Computed values

| Compound | Case | Method | Remark | Result |
|---|---|---|---|---|
| F/Si(100)-(2×1) with F-Si-Si-F dimers | etch step (*Si)2(*SiF)Si• + CF3I(g) → (*Si)2(*SiF)SiI + CF3(g) (the dangling bond taking I from CF3I), periodic slab with a lateral area of 1.18 nm² | r2SCAN+rVV10 | - | zero-point correction to the reaction energy (from the separated reactants to the separated products) -0.02 eV |
| hexagonal Ni2Si | DFT-r2SCAN optimised crystal structure | HSE06 | the lattice has imaginary phonons at 295 K in one or more functionals | mean Fermi velocity 7.39 ×10⁵ m/s |
| gas-phase reaction Ti(NMe2)3(OH) → Ti(NMe2)3 + OH | - | a collision-limit estimate on r2SCAN-D4//PBE0-D3(BJ) | not checked against measurements | log10 of an upper bound on the high-pressure rate constant in s⁻¹ (200 °C) -36.8; log10 of an upper bound on the high-pressure rate constant in s⁻¹ (300 °C) -27.4; log10 of an upper bound on the high-pressure rate constant in s⁻¹ (400 °C) -20.8 |
| atomic H adsorbed on Al-terminated θ-CuAl2(001) precovered with 2.2 acac per nm² | 1.83 nm² cell, acac: acetylacetonate | optB88-vdW//rev-vdW-DF2 | the same calculation in rev-vdW-DF2 missed its lab check on clean surfaces; the layer has a lower arrangement that the search missed; the clean surface's cell may differ in width | change in adsorption energy from the clean surface (positive if weaker) -0.18 eV |
| clean Mo(110) | C atom (bonded to 2 H and C, and to 3 Mo of the surface) of intact adsorbed (2,4-dimethylpentadienyl)(ethylcyclopentadienyl)ruthenium, at a coverage of 0.89/nm² | RPBE ΔSCF on r2SCAN+rVV10 geometries | its lab check passed, but had no case like this; partly dissociated, with a bond stretched by over 18% | core-level C 1s binding energy (from the Fermi level, calibrated to one measured line) 284.42 eV |
| anatase TiO2 | stress-free, space group I41/amd, the ideal anatase cell's axes a ≤ b, single domain at 0 K and fixed strain | LDA | the same calculation in r2SCAN+rVV10 missed its lab check | permittivity between fields of ±1 MV/cm (along b) 53.1; polarization induced by 1 MV/cm (along b) 4.61 μC/cm²; energy density stored at 1 MV/cm (along b) 2.30 J/cm³ |
| Mn substituting for Ni at the (110) twin boundary in MnP-type NiSi | one solute atom per 0.68 nm² | PBEsol | not checked against measurements | segregation energy from a substitutional site in bulk NiSi (negative if bound) (most stable site) -0.09 eV |
| Ga-site W with added F close to the a-Al2O3/a-InGaZnO4 interface | 2.4 Å into the a-InGaZnO4 from interface 1 | HSE06 | one site in one model; includes a wider rearrangement of the stack; not checked against measurements | binding energy (positive if bound) relative to interstitial F 6.3 Å into the amorphous InGaZnO4 (Fermi level at the VBM of amorphous InGaZnO4) -1.06 eV; binding energy (positive if bound) relative to interstitial F 6.3 Å into the amorphous InGaZnO4 (Fermi level at mid-gap of amorphous InGaZnO4) 1.56 eV; binding energy (positive if bound) relative to interstitial F 6.3 Å into the amorphous InGaZnO4 (Fermi level at the CBM of amorphous InGaZnO4) 1.70 eV |